{"compound": "low-density a-InGaZnO4 (ρ = 5.24 g/cm³)", "system": "Zn atom (bonded to 4 O; to 5 O without the defect; 2.38 Å from the defect) at an O vacancy (charge +2; the missing O was bonded to 1 In, 1 Ga and 2 Zn; nearest metals In at 2.3 Å, Zn at 2.4 Å, Zn at 2.5 Å, Ga at 2.8 Å and Zn at 3.4 Å)", "method": "LAK on r2SCAN geometries", "remark": "such values missed their lab check; a learned potential made the glass", "zinc-67 quadrupolar coupling C_Q [MHz]": 10.7}
{"compound": "amorphous In-Ga-Zn oxide (In:Ga:Zn = 2:1:2)", "system": "Zn atom (bonded to 4 O; 2.29 Å from the defect) at an O vacancy (charge +2; the missing O was bonded to 1 Ga and 3 Zn; nearest metals Ga at 2.1 Å, Zn at 2.2 Å, Zn at 2.3 Å, Zn at 2.7 Å and Zn at 3.2 Å)", "method": "r²SCAN", "remark": "such values missed their lab check; a learned potential made the glass; includes a lasting rearrangement of the glass", "zinc-67 quadrupolar coupling C_Q [MHz]": 15.8, "EFG tensor asymmetry": 0.62}
{"compound": "amorphous 2:1:3 indium-gallium-zinc oxide", "system": "Zn atom (bonded to 4 O; 2.68 Å from the defect) at interstitial H (charge +1; as a hydroxyl; nearest metals Zn at 2.5 Å, Zn at 2.5 Å, In at 2.7 Å, Zn at 2.7 Å and In at 3.0 Å)", "method": "LAK on r2SCAN geometries", "remark": "such values missed their lab check; a learned potential made the glass", "zinc-67 quadrupolar coupling C_Q [MHz]": -13.8}
{"compound": "amorphous 4:2:3 indium-gallium-zinc oxide", "system": "Zn atom (bonded to 4 O; 3.40 Å from the defect) at an O vacancy holding one H (charge +1; as H on metal; the missing O was bonded to 2 In and 2 Zn; nearest metals Zn at 1.8 Å, Zn at 1.9 Å, In at 2.0 Å, In at 2.6 Å and In at 3.7 Å)", "method": "HSE06 on r2SCAN geometries", "remark": "such values missed their lab check; a learned potential made the glass", "zinc-67 quadrupolar coupling C_Q [MHz]": -16.7}
{"compound": "amorphous InZnO_x (In/Zn = 1/3)", "system": "Zn atom (bonded to 4 O; 3.93 Å from the defect) (the lower in coupling of 2 such) at an O vacancy holding one H (charge +1; as H on metal; the missing O was bonded to 1 In and 3 Zn; nearest metals Zn at 1.9 Å, Zn at 1.9 Å, Zn at 2.5 Å, In at 2.7 Å and In at 3.3 Å)", "method": "r²SCAN", "remark": "such values missed their lab check; a learned potential made the glass; the structure isn't a minimum in HSE06", "zinc-67 quadrupolar coupling C_Q [MHz]": -25.5, "EFG tensor asymmetry": 0.40}
{"compound": "amorphous InZnO_x (In/Zn = 1/5)", "system": "Zn atom (bonded to 5 O; 3.51 Å from the defect) at interstitial H (charge +1; as a hydroxyl; nearest metals Zn at 2.4 Å, Zn at 2.5 Å, Zn at 2.5 Å, Zn at 2.6 Å and Zn at 2.7 Å)", "method": "LAK on r2SCAN geometries", "remark": "such values missed their lab check; a learned potential made the glass; includes a lasting rearrangement of the glass; the sign means little, as η is near 1", "zinc-67 quadrupolar coupling C_Q [MHz]": -9.0}
{"compound": "amorphous 1:3:6 indium-gallium-zinc oxide", "system": "Zn atom (bonded to 3 O; to 4 O without the defect; 1.36 Å from the defect) at an O vacancy holding one H (charge -1; as H on metal; the missing O was bonded to 1 Ga and 3 Zn; nearest metals Zn at 1.4 Å, Zn at 1.4 Å, Zn at 1.6 Å, Zn at 3.4 Å and Zn at 3.4 Å)", "method": "HSE06 on r2SCAN geometries", "remark": "such values missed their lab check; a learned potential made the glass; metals trap two of the electrons, and in HSE06 such forms are almost never as stable as charge +1", "zinc-67 quadrupolar coupling C_Q [MHz]": 13.0}
{"compound": "amorphous In-Ga-Zn oxide (In:Ga:Zn = 1:1:4)", "system": "Zn atom (bonded to 4 O; 3.16 Å from the defect) at an O vacancy holding one H (charge +1; as H on metal; the missing O was bonded to 1 Ga and 3 Zn; nearest metals Ga at 1.7 Å, Zn at 1.9 Å, Zn at 2.5 Å, Zn at 2.6 Å and Zn at 3.2 Å)", "method": "LAK on r2SCAN geometries", "remark": "such values missed their lab check; a learned potential made the glass; includes a lasting rearrangement of the glass", "zinc-67 quadrupolar coupling C_Q [MHz]": 48.8}